Computed values

compound	symmetry	functional	remark	result
Ti4Rh	R-3m	MACE-MPA-0 (machine-learned potential)	without LO-TO splitting	highest Γ-point phonon frequency 234 cm^-1
Ba2O6SnTi	No. 225	rigid-ion Morse (force field)	-	highest Gamma-point phonon wavenumber of the calculated cell 797.4 cm^-1